Compound & Space group & System & Functional & Remark & Result \\
\hline
Si & - & Sn-vacancy complex (VSi–SnSi), spin-polarized, total moment 2 μB at charge state 0 and 1 μB at charge state -1 & DD-r²SCAN & it has rearranged away from the named sites; the spin is unsure; such barriers missed their lab check, and real ones can be far lower & E$_b$,n (classical, CC diagram, q = 0 before capture) 2.24 eV; activation barrier for capture of an electron at charge 0, Marcus model 0.94 eV; hole capture barrier from Marcus theory (initial charge state -1) 2.20 eV \\
4H-SiC & P63mc & Re on Si's site, on the quasi-cubic site of Si, net spin 2 μB at charge +1 and 1 μB at charge 0 & DFT-HSE06 & such barriers missed their lab check, and real ones can be far lower & E$_b$,n (classical, CC diagram, q = +1 before capture) 1.25 eV; activation barrier for capture of an electron at charge +1, Marcus model 0.73 eV; classical h⁺ capture barrier (CCD curve crossing, q$_{initial}$ = 0) 2.25 eV \\
ferroelectric orthorhombic HfO$_2$ & - & missing Hf atom (VHf), spin-polarized, total moment 0 μB at charge state -2 and 1 μB at charge state -3, not the lowest-energy structure but a metastable one at charge state -3 & DFT-HSE06 & a lower electronic state was found; one charge is never the lowest (negative U); one vibration describes it poorly; such barriers missed their lab check, and real ones can be far lower & classical h⁺ capture barrier (CCD curve crossing, q$_{initial}$ = -3) 0.31 eV \\
β-Si$_3$N$_4$ & No. 176 & Ta-for-Si substitution (TaSi), spin-polarized, total moment 1 μB at charge state 0 and 0 μB at charge state -1 & DFT-HSE06 & the spin is unsure; a lower electronic state was found; such barriers missed their lab check, and real ones can be far lower & E$_b$,n (classical, CC diagram, q = 0 before capture) 0.11 eV; activation barrier for capture of an electron at charge 0, Marcus model 0.03 eV; hole capture barrier from Marcus theory (initial charge state -1) 2.34 eV \\